First-principles data

formula, symmetry, case, functional, calculated band gap [eV]
Sr2LaRuO6, R-3, -, PBE0@PBE, 3.1
TaSiC2, P3m1, P = 3 GPa, RPBE, 0.0